- ThCrS3 (Pnma): r²SCAN Cr a-axis RMS displacement at 298 K 0.135 Å, rms displacement of Cr along the b axis at 298 K 0.089 Å, Cr c-axis RMS displacement at 298 K 0.097 Å, Th a-axis RMS displacement at 298 K 0.075 Å, rms displacement of Th along the b axis at 298 K 0.087 Å, Th c-axis RMS displacement at 298 K 0.089 Å
- CdBeSi2As4 (I-4): HSE06+SOC thermoelectric power of the undoped crystal parallel to the a axis at 900 K -170 μV K⁻¹, thermoelectric power of the undoped crystal parallel to the c axis at 900 K -181 μV K⁻¹
- Sn3PdSr (I4mm): r²SCAN ∂Pa/∂T at constant strain at 300 K 2.8 MPa/K, thermal pressure slope ∂Pth/∂T along b at 300 K 2.8 MPa/K, thermal pressure slope ∂Pth/∂T along c at 300 K 2.7 MPa/K
- CH3NH3AsO2·H2O (P2_1): r2SCAN+rVV10 phonon free energy Fph(50 K) 218 meV per atom, phonon free energy Fph(100 K) 217 meV per atom, phonon free energy Fph(200 K) 210 meV per atom, phonon free energy Fph(298 K) 198 meV per atom, phonon free energy Fph(600 K) 144 meV per atom, phonon free energy Fph(1000 K) 35 meV per atom
- A15 IrCr3: r²SCAN phonon free energy Fph(50 K) 36 meV per atom, phonon free energy Fph(100 K) 34 meV per atom, phonon free energy Fph(200 K) 19 meV per atom, phonon free energy Fph(298 K) -7 meV per atom, phonon free energy Fph(600 K) -126 meV per atom, phonon free energy Fph(1000 K) -344 meV per atom
- W2CuLi2O8 (P-1): r²SCAN ΔEf -2.14 eV per atom
- LaPS4 (I41/acd): r2SCAN+rVV10 1D u_rms(La) at 0 K 0.039 Å, 1D u_rms(P) at 0 K 0.048 Å, 1D u_rms(S) at 0 K 0.056 Å
- ZnLaSbO (P4/nmm), temperature: 300 K: r²SCAN upper cut-off frequency enclosing 50% of the integrated spectral thermal conductivity κ(ω) for 100 nm grains 64 cm-1, upper cut-off frequency enclosing 90% of the integrated spectral thermal conductivity κ(ω) for 100 nm grains 321 cm-1
- AlLa3S6 (Cmc2_1): HSE ion-clamped dielectric constant 5.28, refractive index 2.30, optical anisotropy Δn 0.044, optical reflectivity at photon energies below Eg 0.155, electronic contribution to the polarizability 36.3 Å³ per formula unit
- Sr(NO3)2 (Pa-3): r²SCAN mass-specific isochoric heat capacity at 298 K 0.667 kJ/(kg K)
- BiTm (Fm-3m): r2SCAN+rVV10 phonon cut-off frequency ν_max 137 cm-1, first moment of the normalized phonon density of states 91 cm-1, Debye temperature θD from the average phonon frequency 175 K, width of the widest forbidden frequency range between phonon bands 0 cm-1, ZPE 16.9 meV per atom, mass-specific isochoric heat capacity at 298 K 0.130 kJ/(kg K)
- AlCoCuO4 (P4_122), temperature: 300 K: r2SCAN+U frequency below which phonons contribute 50% of κL 83 cm-1, frequency below which phonons contribute 90% of κL 144 cm-1
- ordered Sn0.5Ge0.5Te (R3m): r2SCAN+SOC (remark: The undoped crystal's own electrons and holes change the coefficient by 10 μV/K or more up to 10¹⁹ per cm³ at 300 K, up to 10²⁰ at 600 K and up to 10²⁰ at 900 K, and the second set's often at heavier doping and lower temperature too. Those values, of which some even have their sign reversed, hang on the overlap, and on giving electrons and holes the same relaxation time. r2SCAN can close a real gap. HSE06 gives these bands a gap of 0.05 eV) intrinsic carrier concentration at 300 K 1.9e+19 cm^-3, intrinsic carrier concentration at 600 K 4.4e+19 cm^-3, intrinsic carrier concentration at 900 K 8.3e+19 cm^-3
- PtP2S6 (C2): r2SCAN+rVV10 ΔEf -0.30 eV per atom
- Mo3KS3 (P6_3/m): HSE06+SOC thermoelectric power of the undoped crystal parallel to the a axis at 300 K 34 μV K⁻¹, thermoelectric power of the undoped crystal parallel to the a axis at 600 K 33 μV K⁻¹, thermoelectric power of the undoped crystal parallel to the a axis at 900 K 9 μV K⁻¹, thermoelectric power of the undoped crystal parallel to the c axis at 300 K 0 μV K⁻¹, thermoelectric power of the undoped crystal parallel to the c axis at 600 K -2 μV K⁻¹, thermoelectric power of the undoped crystal parallel to the c axis at 900 K -2 μV K⁻¹
- ErPS (Pnma): r²SCAN maximum polar-mode LO frequency ωLO 396 cm-1
- Sr(OH)2 (Pnma): r²SCAN 1D u_rms(Sr) at 298 K 0.095 Å, 1D u_rms(O) at 298 K 0.113 Å, 1D u_rms(H) at 298 K 0.183 Å
- BeSnP2 (I-42d): r²SCAN linear strain along a (%) per 1% increase in volume 0.33, % change in c per 1% change in cell volume 0.33
- CdAg4Si2S7 (Cc), electrons in the conduction band: r2SCAN+SOC S (600 K, doping 1e+18 cm⁻³) -402 μV K⁻¹, S (600 K, doping 1e+19 cm⁻³) -212 μV K⁻¹, S (600 K, doping 1e+20 cm⁻³) -71 μV K⁻¹
- wurtzite GaP, temperature: 600 K: r²SCAN upper cut-off frequency enclosing 50% of the integrated spectral thermal conductivity κ(ω) for 100 nm grains 95 cm-1, upper cut-off frequency enclosing 90% of the integrated spectral thermal conductivity κ(ω) for 100 nm grains 172 cm-1
- SnMgCu2Te4 (I-4), holes: r2SCAN+SOC (remark: The undoped crystal's own electrons and holes change the coefficient by 10 μV/K or more up to 10¹⁹ per cm³ at 300 K, up to 10²⁰ at 600 K and up to 10²⁰ at 900 K, and the second set's often at heavier doping and lower temperature too. Those values, of which some even have their sign reversed, hang on the gap, and on giving electrons and holes the same relaxation time. r2SCAN usually makes a gap too narrow. HSE06 gives these bands a gap of 0.54 eV) S (600 K, doping 1e+18 cm⁻³) -53 μV K⁻¹, S (600 K, doping 1e+19 cm⁻³) 16 μV K⁻¹, S (600 K, doping 1e+20 cm⁻³) 164 μV K⁻¹, S (600 K, doping 1e+21 cm⁻³) 73 μV K⁻¹
- Nd2O2Se (P-3m1): r²SCAN average longitudinal optical (LO) phonon energy 49 meV
- Sn3Ba2S8 (C2/m), temperature: 600 K: r2SCAN+rVV10 third-order anharmonic force in classically sampled thermal configurations as a percent of the harmonic force 27, percentage of the inverse lifetime of heat-carrying phonons due to four-phonon collisions 10, percentage of κ_lat carried by phonon coherences 20
- AlSb: r²SCAN lattice dilation term of the bandgap temperature coefficient at 300 K 0.01 meV/K, zero-point lattice expansion (ZPLE) contribution to the band gap ZPR 5 meV, thermal expansion contribution to the band gap renormalization at 300 K (including zero-point expansion) 5 meV